Simulation summary

Crystal; Symmetry; System; Method; Remark; Result
W3Rh5; Amm2; at 6 GPa; optB88-vdW; -; density of electronic states g(E) within roughly 0.2 eV on either side of the Fermi level 0.779 states/eV per atom
ZrGeO4; Cmmm; -; RS-DDH; -; calculated band gap 3.59 eV
orthorhombic MgSiN2; Pna2_1; -1.2% uniaxial strain along [100]; MACE-MPA-0 (machine-learned potential); -; V/N 10.8 A^3/atom
Cd3HgZn2Te6; Cm; +1% biaxial strain in the (100) plane; PET-MAD-S 1.6 (machine-learned potential); without LO-TO splitting; maximum zone-center phonon frequency (no LO-TO splitting) 174 cm-1
Zr3S4Te2; P3m1; -; sX-LDA; -; calculated band gap 0.00 eV
ScTi2N3; P-3m1; -; HISS+SOC; -; calculated band gap 0.00 eV
RbClF2; C2/m; on the lattice of CsClF2; HSE06; -; calculated band gap 5.51 eV
HfRh2Zn; Fm-3m; -; LDA; -; "density of electronic states g(E) within roughly 0.2 eV on either side of the Fermi level 0.220 states/eV per atom; average v_F 4.623 10⁵ m/s"